HISS run on an O vacancy with added F near the interface of amorphous HfO2 on amorphous In3GaZn2O8, 5.1 Å into the amorphous HfO2 from interface 1 (remark: one site in one model; shallow levels aren't counted) finished: q for E_VBM ≤ EF ≤ E_CBM in a-In3GaZn2O8 = 1 e